Calculated properties

Crystal & Space group & Method & Result \\
\hline
Li$_2$NiO$_2$ & R$\bar{3}$m, no. 166 & r2SCAN+U+rVV10 & rigidity modulus 76 GPa; Young's modulus (Y) 187 GPa \\
Na2TiGeO5 & P4/nmm & HSE06 & E$_f$ -2.32 eV atom⁻¹ \\